Calculated properties

Calculations on CuSc4Zn (P4/mmm) with DFT-r2SCAN yield a CIE L* of 76, a color coordinate a* of -3, a colour coordinate b* of 7 and a metric chroma C*ab of 7.
Calculations on La3Ni2Si3 (Cmcm) with DFT-r2SCAN yield an elastic tensor component C44 of 47.6 GPa, an elastic tensor component C55 of 39.7 GPa and an elastic tensor component C66 of 29.3 GPa.
With DFT-r2SCAN, we obtain for Ag2SnZr (P4/mmm) an imaginary dielectric function ε2 (interband only) at 3 eV of 16 and an imaginary dielectric function ε2 (interband only) at 5 eV of 6.8.
Calculations on F6HIr (C2/m) with r2SCAN+rVV10 shifted to the HSE06 gap yield a long-wavelength index of refraction of 1.76, a high-frequency dielectric constant of 3.08, an index of refraction n for 589 nm light of 1.75, a birefringence in the long-wavelength limit of 0.250, a Δn at 589 nm of 0.295 and a direct optical absorption onset E_onset at 1 μm⁻¹ of 1.94 eV.